Calculated properties

Q: What does r²SCAN+rVV10 give for tritin tetraoxide [C2/m]?
A: The lowest optic-mode frequency ω_opt,min is 82 1/cm, the highest optical phonon frequency for q → 0 including the nonanalytic term is 713 1/cm and the total bandwidth of hyperbolic dispersion is 388 1/cm.

Q: What does r²SCAN+rVV10 give for lutetium oxide iodide [P4/nmm] (remark: without LO-TO splitting)?
A: The highest Γ-point phonon frequency is 549 1/cm.